| Compound | Symmetry | Case | Method | Remark | Result |
|---|---|---|---|---|---|
| trigonal Al5GaAs2Sb4 | P3m1, no. 156 | neutral Ga vacancy, 48 atoms per supercell | hybrid DFT (HSE06) | doubtful | net spin magnetic moment per cell 0.500 μB; maximum local spin moment 0.056 μB |
| chalcopyrite AgGaS2 | I-42d | Zr substituting for Ga, 25% Zr | v2-sregTM | - | net spin magnetic moment per cell 0.967 μB; maximum local spin moment 0.503 μB |
| rhombohedral WCa3O6 | R-3, no. 148 | Br atom occupying an O lattice site (site 2 of 2), substituted fraction x = 1/24 | DFT-PBEsol | - | net spin magnetic moment per cell 1 μB; maximum local spin moment 0.144 μB |
| tetragonal Bi2GdO4Cl | P4/mmm, no. 123 | Sn atom occupying a Bi lattice site, biaxial ε∥ = -3% on (001), 12.5% Sn | DFT-PBEsol | - | net spin magnetic moment per cell 27 μB; maximum local spin moment 6.798 μB |
| tetragonal CuUPO | P4/nmm, no. 129 | Ni atom occupying a Cu lattice site, substituted fraction x = 1/8 | HISS | - | net spin magnetic moment per cell 15.95 μB; maximum local spin moment 1.704 μB |
| Rb2MoO2S2 | C2/c | Nb substituting for Mo, 1 in 4 | BLYP+U | - | net spin magnetic moment per cell 1.002 μB; maximum local spin moment 0.284 μB |
| RuRh2Pd | P4/mmm | Co substituting for Ru, 1 in 8 | DFT (r2SCAN) | doubtful | net spin magnetic moment per cell 3.038 μB |
| monoclinic Zn5S2Se3 | Cm, no. 8 | Ga atom occupying a Zn lattice site (site 3 of 3), substituted fraction x = 1/15 | OFR2 | doubtful: the moment doesn't fit the electron count, so bands are partly filled on this k-mesh | net spin magnetic moment per cell 0.889 μB; maximum local spin moment 0.240 μB |